| compound | symmetry | functional | result |
|---|---|---|---|
| ScZrNiCu | Amm2 | r²SCAN | N_3d(E_F) of Sc in states/(eV·Sc atom) 0.81; N_4d(E_F) of Zr in states/(eV·Zr atom) 1.10; N_3d(E_F) of Ni in states/(eV·Ni atom) 0.26; N_3d(E_F) of Cu in states/(eV·Cu atom) 0.066 |
| Sr2Ag3Sn | Cm | r²SCAN | Im ε_inter at ħω = 0.5 eV 38; Im ε_inter at ħω = 0.75 eV 38; Im ε_inter at ħω = 1 eV 31; Im ε_inter at ħω = 1.25 eV 27; Im ε_inter at ħω = 1.5 eV 24; Im ε_inter at ħω = 2 eV 21 |
| Hf2TiAu | P4/mmm | r²SCAN | Im ε_inter at ħω = 3 eV 12; Im ε_inter at ħω = 5 eV 7.4 |
| SrS2 | C2/c | r2SCAN+rVV10 | mean Bader charge on strontium atoms 1.54 e; mean Bader charge on sulfur atoms -0.77 e |
| HfNiIrZn | I-4m2 | r²SCAN | formation enthalpy -0.62 eV per atom |
| Sm2Pd2Pb | P4/mbm | r²SCAN | K_0 87 GPa |
| C4H4Mn3O10P2 | P-1 | r2SCAN+U+rVV10 | elastic modulus c24 -9.7 GPa; elastic modulus c25 2.8 GPa; elastic modulus c26 -3.4 GPa; elastic modulus c34 -13.2 GPa; elastic modulus c35 1.5 GPa; elastic modulus c36 1.2 GPa |
| TcP2O7 | P21 | r²SCAN | electron density-of-states effective mass 5.2 mₑ; effective density of states in the conduction band at 300 K 3e+20 per cm³; energy offset of the next same-spin conduction band 0.01 eV; m_h 7.1 mₑ; m_dh* 6.9 mₑ; valence band effective density of states N_v at 300 K 4.6e+20 per cm³ |
| V2Co2Rh | P4/mbm | r²SCAN | real part of the dielectric function at 633 nm 11; dielectric loss factor ε″ at 633 nm wavelength 46 |
| PaOCl2 | Pbam | HSE06 | maximum absolute site-projected moment within Pa spheres 0.79 μ_B |
| Mg2V3O8 | C2/m | r2SCAN+U | K_0 148 GPa |
| La5Pt2Ge5 | C2/m | r²SCAN | elastic modulus c44 24.2 GPa; elastic modulus c55 22.4 GPa; elastic modulus c66 43.9 GPa; elastic modulus c15 5.8 GPa; elastic modulus c25 -4.7 GPa; elastic modulus c35 3.2 GPa |
| TaNb6Pd | Pm-3 | r²SCAN | unscreened intraband plasma energy 3.41 eV; lowest plasmon energy ħω_pl 10.41 eV; localized surface plasmon resonance quality factor −ε_1/ε_2 at 633 nm 0.35; solar absorptance α_s (opaque) 32 %; daylight transmittance of a 10 nm film 15 %; mean imaginary dielectric constant ε₂ due to interband transitions at wavelengths of 800 to 2500 nm 72 |
| RbBaAs3 | C2/m | r2SCAN+rVV10 | formation enthalpy -0.82 eV per atom |
| RbSbH2Cl8 | P-1 | r2SCAN+rVV10 | electron effective mass m_e* at 2° to [1−10] 1.9 mₑ; electron effective mass m_e* at 11° to [11−1] 12 mₑ; electron effective mass m_e* at 15° to [111] 20 mₑ |
| Eu2VMoO8 | I-4 | r²SCAN | distance between the nearest vanadium and oxygen atoms 1.73 Å; distance between the nearest molybdenum and oxygen atoms 1.77 Å; distance between the nearest europium and oxygen atoms 2.46 Å |
| Sc2IrGa | Fm-3m | r²SCAN | mean Sc Bader volume 10.5 Å^3; mean Ir Bader volume 28.8 Å^3; mean Ga Bader volume 20.3 Å^3 |
| LaCeBeN3 | P21/m | r2SCAN with spin–orbit coupling | valence-band spin-splitting energy 0.00 meV; k-linear spin-splitting coefficient of the valence band 0.00 eV Å; conduction-band spin splitting 0.00 meV; spin-splitting parameter α of the conduction band 0.00 eV Å |
| BaAgGaSn2 | I-4m2 | r²SCAN | unscreened intraband plasma energy 3.25 eV; lowest unscreened intraband plasma energy over electric-field directions 2.75 eV; lowest plasmon energy ħω_pl 11.37 eV; solar absorptance α_s (opaque) 42 %; daylight transmittance of a 10 nm film 19 %; width of the hyperbolic region 0.00 eV |
| Cs2SeCl4 | I4/mmm | HSE06 | theoretical band-gap energy 3.44 eV |
| TiCrIrAl | F-43m | r²SCAN | R at λ = 450 nm 48 %; R at λ = 550 nm 50 %; R at λ = 633 nm 55 %; R at λ = 650 nm 57 % |
| Hf3NbMn4 | Pmmm | r²SCAN | magnetic moment on the niobium atom -1.04 μ_B |
| Y4N2S3 | Pnnm | r2SCAN shifted to the HSE06 gap | index of refraction for a-polarized light (589 nm) 2.55; index of refraction along b at a wavelength of 589 nm 2.65; real part of the refractive index for E ∥ c at 589 nm 2.59 |
| CrVI6 | C2/c | r2SCAN+U+rVV10 | magnetic moment on the chromium atom 3.19 μ_B; magnetic moment on the vanadium atom 2.03 μ_B |